First-principles data

Q: What does r²SCAN give for Mn₂FeAl (space group Imm2)?
A: The average formation energy E_f for a vacancy set is 1.89 eV.

Q: What does r²SCAN give for CaPd₂Al₃ (space group P6/mmm)?
A: The average formation energy E_f for a vacancy set is 1.40 eV.

Task: estimate the r²SCAN result for LaPdIn2 (space group Cmcm).
Answer: average formation energy E_f for a vacancy set 1.09 eV

Q: What does r²SCAN give for Rh₅Al₂Si (space group Pbam)?
A: The average formation energy E_f for a vacancy set is 1.83 eV.

Task: estimate the r²SCAN result for BaCu₉Ga₄ (space group I4/mcm).
Answer: average formation energy E_f for a vacancy set 0.88 eV

Task: estimate the r²SCAN result for LaCuSi (space group P6₃/mmc).
Answer: average formation energy E_f for a vacancy set 2.08 eV

Q: What does r²SCAN give for ReMnIr₆ (space group P4/mmm)?
A: The average formation energy E_f for a vacancy set is 2.37 eV.

Q: What does r²SCAN give for Mn₂Pd₅Cu (space group I4/mmm)?
A: The average formation energy E_f for a vacancy set is 1.41 eV.

Task: estimate the r²SCAN result for UAlGe2 (space group P4/mmm).
Answer: average formation energy E_f for a vacancy set 1.22 eV

Task: estimate the r²SCAN result for Ni4Cu3Al (space group I4/mmm).
Answer: average formation energy E_f for a vacancy set 1.53 eV

Task: estimate the LDA result for Cu7Ge (space group Fm-3m).
Answer: average formation energy E_f for a vacancy set 0.93 eV

Task: estimate the r²SCAN+rVV10 result for Pr₂ZnBi₄ (space group P4̄m2).
Answer: average formation energy E_f for a vacancy set 1.07 eV

Task: estimate the r²SCAN result for Fe₄Co₅ (space group I4/mmm).
Answer: average formation energy E_f for a vacancy set 1.99 eV

Q: What does r²SCAN give for Sm₃Fe₂Ge₇ (space group Cmmm)?
A: The average formation energy E_f for a vacancy set is 0.63 eV.

Task: estimate the r²SCAN result for ScCoSi (space group Pnma).
Answer: average formation energy E_f for a vacancy set 2.43 eV

Q: What does r²SCAN give for ErAuAl₄Si₂ (space group R3̄m)?
A: The average formation energy E_f for a vacancy set is 1.44 eV.

Task: estimate the r²SCAN result for La₂Cu₇Al₃ (space group P2/m).
Answer: average formation energy E_f for a vacancy set 1.36 eV

Q: What does r²SCAN give for hexagonal FeGe (space group P6/mmm)?
A: The average formation energy E_f for a vacancy set is 1.14 eV.

Task: estimate the r²SCAN result for FeCo₂Ga₃ (space group P4/mmm).
Answer: average formation energy E_f for a vacancy set 0.25 eV

Q: What does r²SCAN give for Rh₄Ga₃Si (space group R3)?
A: The average formation energy E_f for a vacancy set is 1.18 eV.

Task: estimate the r²SCAN result for Hf₅MnSb₂ (space group I4/mcm).
Answer: average formation energy E_f for a vacancy set 1.18 eV

Task: estimate the r²SCAN result for Cu₆ZnSi (space group P6̄m2).
Answer: average formation energy E_f for a vacancy set 0.84 eV

Task: estimate the r²SCAN result for BaNi₅Ge₃ (space group Cmcm).
Answer: average formation energy E_f for a vacancy set 1.43 eV

Q: What does r²SCAN give for TiTc₂Sb (space group Fm3̄m)?
A: The average formation energy E_f for a vacancy set is 1.44 eV.